Computed values

gas-phase dissociation AlCl(OiPr)⁻ → AlCl + OiPr⁻ by ωB97M-V//ωB97X-D3(BJ) (remark: not checked against measurements) → dissociation energy at 0 K 3.03 eV
amorphous In-Ga-Zn-O (In:Ga:Zn = 2:1:3), O atom (bonded to 2 In, 1 Ga and 1 Zn; to 1 In, 1 Ga and 2 Zn without the defect; 3.37 Å from the defect) at an O vacancy (charge +2; the missing O was bonded to 1 In, 1 Ga and 2 Zn; nearest metals Zn at 1.8 Å, In at 2.1 Å, Zn at 2.5 Å, Ga at 2.7 Å and Zn at 3.1 Å) by HSE06 on r2SCAN geometries (remark: such values missed their lab check; a learned potential made the glass; includes a lasting rearrangement of the glass) → ¹⁷O QCC (C_Q) -3.72 MHz
InGaZnO4 (#10), V_{In}–V_{O} pair, In and O sites in an ordered cation arrangement, the In site with 6 O neighbours (mean distance 2.19 Å), the O site with 3 In + 1 Zn (mean distance 2.12 Å), net moment of 1 μB in charge state +2 and 2 μB in charge state +1, taking the metastable configuration of charge state +2 by DD-r2SCAN (remark: may be a broken-symmetry spin state; one charge is never the lowest (negative U); such values missed their lab check) → effective phonon energy at charge +2, +2/+1 configuration coordinate 27 meV, E(q = +1, Req of q = +2) − E(q = +1, Req of q = +1) 1.30 eV, SHR in charge state +1, from the geometry of charge state +2 36, effective phonon energy at charge +1, +2/+1 configuration coordinate 32 meV, spectral width of the emission at T = 0 K (e⁻ capture, initial q = +2) 0.54 eV
W-doped (20-21)[1-210] symmetric tilt GB in hcp Ru, A = 0.72 nm² per solute by PBEsol (remark: only its sign in r2SCAN was checked against measurements) → Rice-Wang change in work of separation per solute atom, solute left in its as-cleaved position (negative if embrittling) 0.31 eV